{"formula": "C13H11CuNO4", "sg": "Cc", "xc": "r2SCAN+rVV10", "electron density of states mass [m_e]": 17, "effective density of conduction states at 300 K [per cm³]": 1.7e+21, "distance to the next conduction band of its spin [eV]": 0.00, "distance to the conduction bottom of the other spin [eV]": 0.39, "hole mass [m_e]": 42, "hole density of states mass [m_e]": 11}
{"formula": "C16H18CuN4O12", "sg": "P-1", "xc": "r2SCAN+rVV10", "electron density of states mass [m_e]": 3.6, "effective density of conduction states at 300 K [per cm³]": 1.7e+20, "distance to the next conduction band of its spin [eV]": 0.26, "distance to the conduction bottom of the other spin [eV]": 0.00, "hole density of states mass [m_e]": 13, "effective density of valence states at 300 K [per cm³]": 1.2e+21}
{"formula": "CrBaCsH6", "sg": "P3m1", "xc": "r2SCAN meta-GGA", "electron density of states mass [m_e]": 1.8, "effective density of conduction states at 300 K [per cm³]": 6e+19, "distance to the next conduction band of its spin [eV]": 0.30, "hole mass [m_e]": 42, "hole density of states mass [m_e]": 23, "effective density of valence states at 300 K [per cm³]": 2.8e+21}
{"formula": "PtGe3P2", "sg": "P1", "xc": "r2SCAN meta-GGA", "electron density of states mass [m_e]": 0.32, "effective density of conduction states at 300 K [per cm³]": 4.6e+18, "distance to the next conduction band [eV]": 0.96, "hole mass [m_e]": 0.30, "hole density of states mass [m_e]": 0.61, "effective density of valence states at 300 K [per cm³]": 1.2e+19}
{"formula": "NaMo2O13P3", "sg": "P-1", "xc": "r2SCAN+U", "electron density of states mass [m_e]": 14, "effective density of conduction states at 300 K [per cm³]": 1.3e+21, "distance to the next conduction band of its spin [eV]": 0.02, "hole mass [m_e]": 12, "hole density of states mass [m_e]": 9.9, "effective density of valence states at 300 K [per cm³]": 7.8e+20}
{"formula": "Zn2NaK3F8", "sg": "P-3m1", "xc": "r2SCAN meta-GGA", "electron density of states mass [m_e]": 0.63, "effective density of conduction states at 300 K [per cm³]": 1.3e+19, "distance to the next conduction band [eV]": 2.37, "hole mass [m_e]": 13, "hole density of states mass [m_e]": 23, "effective density of valence states at 300 K [per cm³]": 2.7e+21}
{"formula": "Hg2AgRb2Cl8", "sg": "C2/m", "xc": "r2SCAN+rVV10", "electron density of states mass [m_e]": 9.8, "effective density of conduction states at 300 K [per cm³]": 7.7e+20, "distance to the next conduction band of its spin [eV]": 1.47, "hole mass [m_e]": 7.6, "hole density of states mass [m_e]": 11, "effective density of valence states at 300 K [per cm³]": 8.7e+20}
{"formula": "Pb4O(BO3)(PO4)", "sg": "P21/c", "xc": "r2SCAN meta-GGA", "electron density of states mass [m_e]": 1.1, "effective density of conduction states at 300 K [per cm³]": 2.9e+19, "distance to the next conduction band [eV]": 0.24, "hole mass [m_e]": 4.7, "hole density of states mass [m_e]": 6.2, "effective density of valence states at 300 K [per cm³]": 3.8e+20}
{"formula": "Sr3SiO5", "sg": "I4/mcm", "xc": "r2SCAN meta-GGA", "electron density of states mass [m_e]": 0.46, "effective density of conduction states at 300 K [per cm³]": 7.8e+18, "distance to the next conduction band [eV]": 0.75, "hole mass [m_e]": 1.9, "hole density of states mass [m_e]": 8.9, "effective density of valence states at 300 K [per cm³]": 6.7e+20}
{"formula": "HfBa3S5", "sg": "I4/mcm", "xc": "r2SCAN+rVV10", "electron density of states mass [m_e]": 1.7, "effective density of conduction states at 300 K [per cm³]": 5.7e+19, "distance to the next conduction band [eV]": 0.35, "hole mass [m_e]": 0.81, "hole density of states mass [m_e]": 0.96, "effective density of valence states at 300 K [per cm³]": 2.4e+19}
{"formula": "Sr10N5Br4Cl", "sg": "R-3m", "xc": "r2SCAN meta-GGA", "electron density of states mass [m_e]": 1.3, "effective density of conduction states at 300 K [per cm³]": 3.8e+19, "distance to the next conduction band [eV]": 0.03, "hole mass [m_e]": 15, "hole density of states mass [m_e]": 29, "effective density of valence states at 300 K [per cm³]": 4e+21}
{"formula": "PbTl3Cs3Cl8", "sg": "R-3m", "xc": "r2SCAN+rVV10", "electron density of states mass [m_e]": 0.60, "effective density of conduction states at 300 K [per cm³]": 1.2e+19, "distance to the next conduction band [eV]": 0.58, "hole mass [m_e]": 6.3, "hole density of states mass [m_e]": 9.0, "effective density of valence states at 300 K [per cm³]": 6.8e+20}
{"formula": "RaTl2Po2", "sg": "R-3m", "xc": "r2SCAN+rVV10", "electron density of states mass [m_e]": 1.6, "effective density of conduction states at 300 K [per cm³]": 5.2e+19, "distance to the next conduction band [eV]": 0.66, "hole mass [m_e]": 0.42, "hole density of states mass [m_e]": 0.43, "effective density of valence states at 300 K [per cm³]": 7.1e+18}
{"formula": "Ba2GdAmO6", "sg": "Fm-3m", "xc": "r2SCAN meta-GGA", "electron density of states mass [m_e]": 35, "effective density of conduction states at 300 K [per cm³]": 5.2e+21, "distance to the next conduction band of its spin [eV]": 0.00, "hole mass [m_e]": 4.7, "hole density of states mass [m_e]": 5.7, "effective density of valence states at 300 K [per cm³]": 3.4e+20}
{"formula": "barentsite (Na7Al(CO3)2(HCO3)2F4)", "xc": "r2SCAN meta-GGA", "electron density of states mass [m_e]": 0.60, "effective density of conduction states at 300 K [per cm³]": 1.2e+19, "distance to the next conduction band [eV]": 0.33, "hole mass [m_e]": 42, "hole density of states mass [m_e]": 20, "effective density of valence states at 300 K [per cm³]": 2.3e+21}
{"formula": "C13H9Cu2N3O4", "sg": "Pc", "xc": "r2SCAN+rVV10", "electron density of states mass [m_e]": 2.8, "effective density of conduction states at 300 K [per cm³]": 1.2e+20, "distance to the next conduction band [eV]": 0.00, "hole density of states mass [m_e]": 23, "effective density of valence states at 300 K [per cm³]": 2.8e+21, "distance to the next valence band [eV]": 0.00}
{"formula": "Ag2Ni3Cl8", "sg": "C2/m", "xc": "r2SCAN+U", "electron density of states mass [m_e]": 5.6, "effective density of conduction states at 300 K [per cm³]": 3.3e+20, "distance to the next conduction band of its spin [eV]": 0.04, "hole mass [m_e]": 2.7, "hole density of states mass [m_e]": 3.8, "effective density of valence states at 300 K [per cm³]": 1.8e+20}
{"formula": "C24H22N8O8Zn", "sg": "P-1", "xc": "r2SCAN+rVV10", "electron density of states mass [m_e]": 6.4, "effective density of conduction states at 300 K [per cm³]": 4e+20, "distance to the next conduction band [eV]": 0.15, "hole mass [m_e]": 8.8, "hole density of states mass [m_e]": 10, "effective density of valence states at 300 K [per cm³]": 8.2e+20}
{"formula": "BaMoO3", "sg": "C2221", "xc": "r2SCAN+U", "electron density of states mass [m_e]": 14, "effective density of conduction states at 300 K [per cm³]": 1.3e+21, "distance to the next conduction band of its spin [eV]": 0.00, "hole mass [m_e]": 3.1, "hole density of states mass [m_e]": 5.5, "effective density of valence states at 300 K [per cm³]": 3.3e+20}
{"formula": "La2Al4O9", "sg": "Pbam", "xc": "r2SCAN meta-GGA", "electron density of states mass [m_e]": 4.0, "effective density of conduction states at 300 K [per cm³]": 2e+20, "distance to the next conduction band [eV]": 0.00, "hole mass [m_e]": 5.9, "hole density of states mass [m_e]": 11, "effective density of valence states at 300 K [per cm³]": 9.5e+20}
{"formula": "AmFr2Cl8", "sg": "C2/m", "xc": "r2SCAN+rVV10", "electron density of states mass [m_e]": 15, "effective density of conduction states at 300 K [per cm³]": 1.4e+21, "distance to the next conduction band of its spin [eV]": 0.00, "hole mass [m_e]": 2.4, "hole density of states mass [m_e]": 6.2, "effective density of valence states at 300 K [per cm³]": 3.9e+20}
{"formula": "LaTlCs2O4", "sg": "I-4", "xc": "r2SCAN+rVV10", "electron density of states mass [m_e]": 0.63, "effective density of conduction states at 300 K [per cm³]": 1.3e+19, "distance to the next conduction band [eV]": 2.50, "hole mass [m_e]": 3.0, "hole density of states mass [m_e]": 5.7, "effective density of valence states at 300 K [per cm³]": 3.4e+20}
{"formula": "NaTiVCl6", "sg": "C2/c", "xc": "r2SCAN+U", "electron density of states mass [m_e]": 8.2, "effective density of conduction states at 300 K [per cm³]": 5.8e+20, "distance to the next conduction band of its spin [eV]": 0.00, "distance to the conduction bottom of the other spin [eV]": 0.66, "hole mass [m_e]": 17, "hole density of states mass [m_e]": 8.4}
{"formula": "Sr2GeSe2S2", "sg": "P21/m", "xc": "r2SCAN+rVV10", "electron density of states mass [m_e]": 1.4, "effective density of conduction states at 300 K [per cm³]": 4.3e+19, "distance to the next conduction band [eV]": 0.20, "hole mass [m_e]": 0.69, "hole density of states mass [m_e]": 0.84, "effective density of valence states at 300 K [per cm³]": 1.9e+19}